Relaxed structures from a DFT study of Au on Ga's site at the Ga core of the Lomer edge dislocation in GaAs (F-43m)

They can include metastable forms and reference structures, such as a clean host or a free molecule. Learned potentials proposed many of the starting structures, and made any amorphous part.

The defect in the dipole's cell (As280AuGa279, charge +2), relaxed in r2SCAN:
560
Lattice="19.9079 -20.1493 -2.0116 19.9108 20.1493 1.9971 0 0 16.0337" pbc="T T T"
Ga 19.95 -18 -0.007
As 22.043 -16.557 -0.007
As 18.075 -16.509 -0.008
Ga 24.439 -12.283 -0.013
Ga 20.441 -12.243 -0.014
Ga 16.549 -12.141 -0.011
Ga 12.635 -11.981 -0.009
As 26.512 -10.878 -0.011
As 22.457 -10.813 -0.012
As 10.617 -10.678 -0.008
As 14.64 -10.677 -0.013
As 18.529 -10.744 -0.02
Ga 8.605 -6.708 0.01
Ga 12.608 -6.685 -0.001
Ga 16.473 -6.53 -0.03
Ga 20.369 -6.476 -0.01
Ga 24.379 -6.466 -0.01
Ga 28.468 -6.372 -0.01
Ga 32.579 -6.371 -0.011
As 10.6 -5.417 0.037
As 6.701 -5.258 0.027
As 14.467 -5.174 -0.045
As 18.352 -5.033 -0.011
As 22.317 -5.025 -0.01
As 26.356 -4.972 -0.01
As 34.69 -4.971 -0.012
As 30.524 -4.85 -0.011
Ga 5.531 -0.816 0.004
Ga 15.683 -0.802 -0.002
Ga 1.53 -0.74 0.002
Ga 19.696 -0.738 -0.009
Ga 23.732 -0.698 -0.01
Ga 37.32 -0.696 -0.013
Ga 27.823 -0.62 -0.011
Ga 33.232 -0.619 -0.013
Ga 9.364 -1.2 0.071
Ga 11.788 -1.158 0.096
As 19.551 -19.399 1.998
Ga 18.295 -15.093 1.995
Ga 22.258 -15.132 1.997
As 20.328 -13.663 1.995
As 24.349 -13.732 1.998
As 16.48 -13.516 1.994
Ga 18.53 -9.353 1.984
Ga 22.462 -9.37 1.994
Ga 26.503 -9.389 1.994
Ga 30.524 -9.39 1.993
Ga 10.618 -9.343 1.997
Ga 14.638 -9.343 1.996
As 8.594 -8.049 2.006
As 12.631 -8.03 1.997
As 16.572 -7.921 1.97
As 20.475 -7.901 1.992
As 24.466 -7.927 1.994
As 28.511 -7.869 1.994
Ga 10.603 -4.037 2.005
Ga 6.813 -3.872 2.012
Ga 14.394 -3.849 1.983
Ga 18.171 -3.625 1.993
Ga 22.137 -3.596 1.994
Ga 26.224 -3.518 1.994
Ga 34.826 -3.517 1.992
Ga 30.525 -3.357 1.993
As 8.771 -2.534 2.033
As 12.427 -2.523 2.006
As 5.102 -2.216 2.004
As 16.118 -2.208 1.991
As 20.053 -2.145 1.994
As 24.061 -2.116 1.994
As 36.988 -2.114 1.991
As 28.225 -2.021 1.994
As 32.826 -2.02 1.992
Ga 8.183 1.939 1.997
Ga 13.055 1.956 1.989
Ga 4.052 2.109 2.003
Ga 17.183 2.113 1.992
Ga 21.194 2.147 1.994
Ga 25.133 2.204 1.995
Ga 35.925 2.208 1.99
Ga 28.796 2.681 1.993
Ga 32.263 2.682 1.992
As 10.619 3.126 1.999
As 6.24 3.482 2.006
As 15.001 3.493 1.999
As 19.102 3.591 1.996
As 23.071 3.634 1.995
As 26.773 3.931 1.993
As 34.285 3.935 1.991
As 30.529 4.278 1.992
Ga 8.603 7.734 1.998
Ga 12.633 7.739 1.998
Ga 16.711 7.88 1.999
Ga 20.697 7.896 1.999
Ga 24.593 8 1.994
Ga 28.511 8.165 1.993
As 10.617 9.256 2
As 14.631 9.276 2
As 18.69 9.341 2
As 22.606 9.387 2
As 26.502 9.462 1.992
Ga 24.613 13.561 2.01
Ga 16.757 13.683 1.999
Ga 20.758 13.667 1.999
As 18.817 15.123 1.999
As 22.774 15.104 2
Ga 11.818 -1.163 3.92
Ga 19.952 -17.999 4.001
As 22.049 -16.557 4.003
As 18.077 -16.506 4.001
Ga 24.441 -12.284 4.006
Ga 20.441 -12.241 4.001
Ga 16.557 -12.147 4
Ga 12.638 -11.984 4.001
As 26.514 -10.879 4.001
As 22.459 -10.813 4.002
As 10.619 -10.682 4.001
As 14.648 -10.687 3.998
As 18.529 -10.741 3.998
Ga 8.618 -6.705 4.001
Ga 12.604 -6.692 3.998
Ga 16.517 -6.579 3.987
Ga 20.38 -6.48 3.997
Ga 24.384 -6.468 3.998
Ga 28.47 -6.373 3.998
Ga 32.58 -6.372 3.997
As 10.605 -5.393 3.992
As 6.714 -5.25 4.003
As 14.515 -5.247 3.965
As 18.364 -5.042 3.993
As 22.324 -5.027 3.997
As 26.359 -4.972 3.998
As 34.691 -4.971 3.997
As 30.525 -4.85 3.997
Ga 9.391 -1.18 3.968
Ga 5.527 -0.818 4
Ga 15.699 -0.813 3.986
Ga 1.528 -0.742 4.008
Ga 19.703 -0.741 3.997
Ga 23.734 -0.698 3.998
Ga 37.319 -0.697 3.995
Ga 27.824 -0.62 3.998
Ga 33.232 -0.619 3.996
As 7.724 0.546 4
As 13.5 0.552 3.983
As 3.667 0.704 4.009
As 17.564 0.706 3.995
As 21.591 0.748 3.998
As 25.627 0.818 3.999
As 35.429 0.822 3.995
As 29.286 1.345 3.998
As 31.773 1.347 3.996
Ga 10.619 4.669 3.989
Ga 6.409 4.927 4.008
Ga 14.835 4.939 3.996
Ga 18.884 5.013 3.999
Ga 22.85 5.048 3.998
Ga 26.682 5.301 3.998
Ga 34.377 5.306 3.994
Ga 30.531 5.576 3.995
As 8.583 6.23 4.005
As 12.654 6.233 4.001
As 16.8 6.426 4.001
As 20.814 6.475 4.001
As 24.665 6.623 3.996
As 28.519 6.833 3.996
As 32.54 6.837 3.993
Ga 14.638 10.765 4.004
Ga 18.68 10.783 4.004
Ga 22.595 10.775 4.006
Ga 26.498 10.791 4.003
As 16.675 12.224 4.004
As 20.664 12.246 4.003
As 24.551 12.196 4.01
As 12.629 12.282 4.004
Ga 22.961 16.518 4.002
Ga 19.001 16.552 4.003
As 21.084 18.003 4.002
As 12.438 -2.598 5.81
As 8.81 -2.571 5.936
Ga 13.043 1.967 5.948
As 19.554 -19.397 6.007
Ga 18.3 -15.094 6.007
Ga 22.267 -15.136 6.01
As 20.334 -13.667 6.007
As 24.362 -13.745 6.012
As 16.484 -13.517 6.008
Ga 18.53 -9.353 6.008
Ga 22.461 -9.367 6.005
Ga 26.504 -9.388 6.005
Ga 30.525 -9.391 6.003
Ga 10.617 -9.348 6.007
Ga 14.642 -9.348 6.001
As 8.59 -8.055 5.995
As 12.633 -8.038 5.996
As 16.572 -7.921 6.009
As 20.474 -7.899 6.004
As 24.466 -7.927 6.003
As 28.512 -7.869 6.003
Ga 10.618 -4.112 6.019
Ga 6.798 -3.901 6.004
Ga 14.45 -3.902 5.966
Ga 18.185 -3.636 5.997
Ga 22.142 -3.598 6.001
Ga 26.226 -3.518 6.002
Ga 34.827 -3.518 6.001
Ga 30.526 -3.358 6.002
As 5.109 -2.221 6.003
As 16.131 -2.214 5.987
As 20.058 -2.146 6
As 24.064 -2.116 6.002
As 36.99 -2.114 6
As 28.227 -2.022 6.002
As 32.828 -2.02 6.001
Ga 8.216 1.945 5.968
Ga 4.061 2.11 6.006
Ga 17.181 2.113 5.992
Ga 21.195 2.147 6.002
Ga 25.133 2.204 6.004
Ga 35.927 2.209 5.998
Ga 28.797 2.682 6.002
Ga 32.264 2.684 6
As 10.625 3.143 6
As 6.256 3.477 6.016
As 14.995 3.495 5.998
As 19.1 3.591 6.003
As 23.071 3.637 6.004
As 26.773 3.931 6.002
As 34.287 3.936 5.999
As 30.53 4.28 6.001
Ga 8.606 7.733 6.011
Ga 12.632 7.737 6.006
Ga 16.708 7.875 6.006
Ga 20.694 7.893 6.005
Ga 24.585 7.989 6.003
Ga 28.512 8.161 6.001
As 10.617 9.255 6.01
As 14.63 9.274 6.008
As 18.687 9.338 6.007
As 22.603 9.383 6.005
As 26.494 9.446 6.001
Ga 24.62 13.566 6.009
Ga 16.757 13.682 6.009
Ga 20.759 13.666 6.007
As 18.818 15.122 6.007
As 22.775 15.103 6.004
Ga 12.464 -1.446 7.847
Ga 19.963 -18 8.013
As 22.063 -16.566 8.014
As 18.084 -16.51 8.011
Ga 24.44 -12.282 8.012
Ga 20.442 -12.242 8.012
Ga 16.55 -12.141 8.012
Ga 12.636 -11.982 8.012
As 26.515 -10.879 8.009
As 22.459 -10.812 8.009
As 10.617 -10.679 8.014
As 14.641 -10.677 8.013
As 18.53 -10.744 8.013
Ga 8.588 -6.737 8.001
Ga 12.63 -6.715 8.002
Ga 16.49 -6.545 8.015
Ga 20.375 -6.478 8.007
Ga 24.382 -6.467 8.007
Ga 28.469 -6.373 8.007
Ga 32.579 -6.373 8.006
As 10.602 -5.466 7.976
As 6.701 -5.263 8.005
As 14.479 -5.192 8.015
As 18.357 -5.036 8.007
As 22.32 -5.026 8.007
As 26.357 -4.972 8.006
As 34.691 -4.972 8.005
As 30.525 -4.85 8.006
Ga 8.756 -1.487 8.038
Ga 5.476 -0.848 8.022
Ga 15.77 -0.829 7.999
Ga 1.525 -0.747 8.019
Ga 19.717 -0.745 8.006
Ga 23.739 -0.699 8.007
Ga 37.321 -0.697 8.004
Ga 27.826 -0.62 8.006
Ga 33.233 -0.618 8.005
As 7.726 0.62 8.031
As 13.555 0.627 7.984
As 3.663 0.717 8.021
As 17.592 0.723 8.004
As 21.599 0.749 8.007
As 25.63 0.818 8.008
As 35.432 0.823 8.003
As 29.289 1.345 8.006
As 31.774 1.348 8.004
Ga 10.631 4.663 8.02
Ga 6.428 4.909 8.031
Ga 14.832 4.932 8.009
Ga 18.886 5.013 8.008
Ga 22.851 5.048 8.01
Ga 26.683 5.302 8.007
Ga 34.38 5.306 8.004
Ga 30.532 5.576 8.006
As 8.593 6.224 8.019
As 12.657 6.232 8.012
As 16.799 6.42 8.008
As 20.815 6.475 8.009
As 24.665 6.623 8.01
As 28.52 6.834 8.007
As 32.541 6.837 8.005
Ga 14.637 10.762 8.013
Ga 18.678 10.779 8.012
Ga 22.592 10.772 8.008
Ga 26.494 10.785 8.002
As 16.674 12.222 8.012
As 20.662 12.244 8.01
As 24.548 12.193 8.005
As 12.629 12.281 8.013
Ga 22.959 16.508 8.009
Ga 19.003 16.55 8.012
As 21.089 18.002 8.01
Ga 10.584 -4.142 9.942
As 12.26 -2.463 9.941
As 19.576 -19.403 10.015
Ga 18.298 -15.094 10.014
Ga 22.266 -15.135 10.016
As 20.333 -13.668 10.013
As 24.358 -13.739 10.014
As 16.481 -13.518 10.015
Ga 22.458 -9.365 10.012
Ga 26.502 -9.387 10.012
Ga 30.525 -9.391 10.012
Ga 10.616 -9.339 10.017
Ga 14.63 -9.335 10.019
Ga 18.523 -9.344 10.016
As 8.598 -8.031 10.027
As 12.624 -8.018 10.026
As 16.562 -7.909 10.019
As 20.47 -7.896 10.013
As 24.463 -7.925 10.012
As 28.511 -7.869 10.011
Ga 6.72 -3.955 10.034
Ga 14.323 -3.785 10.005
Ga 18.158 -3.629 10.01
Ga 22.131 -3.596 10.01
Ga 26.222 -3.518 10.01
Ga 34.825 -3.518 10.01
Ga 30.524 -3.358 10.01
As 5.091 -2.223 10.038
As 16.103 -2.201 10.019
As 20.044 -2.147 10.012
As 24.059 -2.117 10.011
As 36.989 -2.114 10.008
As 28.225 -2.022 10.01
As 32.827 -2.019 10.009
Ga 4.084 2.106 10.036
Ga 17.189 2.113 10.02
Ga 21.2 2.145 10.013
Ga 25.136 2.203 10.013
Ga 35.932 2.208 10.007
Ga 28.8 2.68 10.011
Ga 32.267 2.683 10.009
As 10.652 3.129 10.029
As 6.288 3.451 10.039
As 14.996 3.482 10.008
As 19.107 3.592 10.01
As 23.074 3.636 10.013
As 26.776 3.931 10.011
As 34.29 3.935 10.008
As 30.532 4.278 10.01
Ga 8.607 7.732 10.024
Ga 12.634 7.733 10.021
Ga 16.707 7.869 10.016
Ga 20.696 7.894 10.014
Ga 24.591 7.998 10.014
Ga 28.511 8.164 10.012
As 10.619 9.254 10.019
As 14.631 9.272 10.017
As 18.686 9.335 10.015
As 22.605 9.386 10.014
As 26.5 9.461 10.016
Ga 24.607 13.553 10.007
Ga 16.756 13.681 10.017
Ga 20.755 13.663 10.015
As 18.816 15.121 10.016
As 22.772 15.101 10.014
As 8.734 -2.669 10.089
Ga 8.271 1.925 10.093
Ga 13.076 1.901 10.077
Ga 19.96 -18 12.019
As 22.058 -16.566 12.015
As 18.081 -16.511 12.016
Ga 24.438 -12.28 12.017
Ga 20.441 -12.242 12.016
Ga 16.549 -12.142 12.018
Ga 12.633 -11.981 12.019
As 26.513 -10.878 12.016
As 22.456 -10.811 12.015
As 10.616 -10.676 12.021
As 14.639 -10.68 12.019
As 18.528 -10.744 12.016
Ga 8.631 -6.679 12.024
Ga 12.59 -6.665 12.023
Ga 16.462 -6.514 12.009
Ga 20.365 -6.472 12.016
Ga 24.376 -6.465 12.015
Ga 28.467 -6.372 12.015
Ga 32.578 -6.372 12.014
As 10.608 -5.341 12.03
As 14.448 -5.153 12.011
As 18.346 -5.028 12.018
As 22.313 -5.023 12.016
As 26.354 -4.971 12.015
As 34.69 -4.972 12.013
As 30.523 -4.85 12.014
Ga 5.609 -0.838 12.04
Ga 15.772 -0.794 12.024
Ga 1.56 -0.745 12.029
Ga 19.729 -0.737 12.017
Ga 23.745 -0.698 12.016
Ga 37.332 -0.697 12.012
Ga 27.828 -0.621 12.015
Ga 33.237 -0.619 12.013
As 7.912 0.454 12.048
As 13.649 0.561 12.047
As 3.73 0.688 12.03
As 17.624 0.72 12.018
As 21.614 0.749 12.017
As 25.636 0.817 12.017
As 35.44 0.82 12.011
As 29.292 1.343 12.014
As 31.778 1.348 12.013
Ga 10.63 4.657 12.04
Ga 6.42 4.917 12.033
Ga 14.834 4.919 12.023
Ga 18.887 5.01 12.019
Ga 22.852 5.049 12.018
Ga 26.683 5.301 12.016
Ga 34.378 5.305 12.013
Ga 30.531 5.576 12.014
As 8.592 6.224 12.027
As 12.659 6.226 12.025
As 16.798 6.415 12.019
As 20.815 6.474 12.019
As 24.666 6.624 12.017
As 28.519 6.834 12.016
As 32.54 6.836 12.013
Ga 14.638 10.762 12.021
Ga 18.678 10.779 12.019
Ga 22.597 10.776 12.018
Ga 26.503 10.801 12.022
As 16.674 12.222 12.02
As 20.663 12.243 12.019
As 24.552 12.202 12.02
As 12.629 12.281 12.022
Ga 18.998 16.55 12.021
Ga 22.945 16.504 12.024
As 21.083 18.003 12.022
As 6.696 -5.265 12.056
Ga 9.413 -1.5 12.132
Au 11.904 -1.197 12.052
As 19.551 -19.399 14.023
Ga 18.297 -15.095 14.02
Ga 22.264 -15.137 14.018
As 20.332 -13.67 14.017
As 24.357 -13.741 14.016
As 16.481 -13.519 14.021
Ga 22.456 -9.364 14.019
Ga 26.501 -9.386 14.019
Ga 30.524 -9.39 14.018
Ga 10.615 -9.335 14.025
Ga 14.626 -9.33 14.018
Ga 18.518 -9.34 14.013
As 8.602 -8.023 14.025
As 12.62 -8.013 14.021
As 16.557 -7.904 14.005
As 20.468 -7.895 14.019
As 24.462 -7.925 14.019
As 28.51 -7.868 14.019
Ga 14.308 -3.751 13.997
Ga 18.154 -3.62 14.023
Ga 22.13 -3.594 14.021
Ga 26.222 -3.518 14.02
Ga 34.826 -3.517 14.017
Ga 30.524 -3.358 14.018
As 5.096 -2.215 14.035
As 16.106 -2.192 14.025
As 20.044 -2.145 14.021
As 24.059 -2.117 14.02
As 36.989 -2.114 14.016
As 28.224 -2.022 14.019
As 32.827 -2.02 14.017
Ga 8.243 1.911 14.035
Ga 13.094 1.911 14.027
Ga 4.075 2.104 14.032
Ga 17.191 2.114 14.024
Ga 21.2 2.146 14.021
Ga 25.136 2.203 14.021
Ga 35.93 2.207 14.015
Ga 28.799 2.68 14.017
Ga 32.266 2.683 14.018
As 10.648 3.115 14.034
As 6.275 3.451 14.021
As 15.007 3.491 14.036
As 19.108 3.592 14.025
As 23.075 3.636 14.022
As 26.776 3.93 14.019
As 34.289 3.934 14.016
As 30.531 4.278 14.017
Ga 8.606 7.733 14.029
Ga 12.635 7.734 14.028
Ga 16.708 7.871 14.023
Ga 20.697 7.895 14.022
Ga 24.591 7.998 14.021
Ga 28.512 8.165 14.019
As 10.619 9.254 14.027
As 14.632 9.273 14.025
As 18.687 9.336 14.023
As 22.606 9.388 14.023
As 26.499 9.46 14.023
Ga 24.606 13.551 14.033
Ga 16.755 13.681 14.025
Ga 20.754 13.663 14.025
As 18.815 15.121 14.025
As 22.77 15.099 14.028
Ga 10.571 -4.077 14.088
Ga 6.766 -3.905 14.062
As 8.734 -2.589 14.165
As 12.284 -2.45 14.156
As 7.72 0.549 16.04
As 13.488 0.547 16.043
As 3.667 0.703 16.036
As 17.559 0.707 16.026
As 21.589 0.746 16.025
As 25.627 0.817 16.025
As 35.43 0.821 16.019
As 29.287 1.344 16.022
As 31.773 1.346 16.021
Ga 10.629 4.656 16.028
Ga 6.419 4.911 16.024
Ga 14.839 4.939 16.03
Ga 18.888 5.015 16.027
Ga 22.852 5.05 16.026
Ga 26.683 5.302 16.023
Ga 34.378 5.305 16.02
Ga 30.53 5.575 16.021
As 8.589 6.223 16.03
As 12.657 6.231 16.032
As 16.804 6.427 16.031
As 20.817 6.478 16.028
As 24.666 6.625 16.025
As 28.519 6.834 16.023
As 32.539 6.835 16.019
Ga 14.638 10.764 16.029
Ga 18.679 10.781 16.028
Ga 22.595 10.774 16.03
Ga 26.508 10.807 16.022
As 16.674 12.223 16.029
As 20.663 12.244 16.029
As 24.549 12.196 16.038
As 12.629 12.281 16.03
Ga 22.954 16.514 16.029
Ga 19 16.552 16.028
As 21.084 18.004 16.028
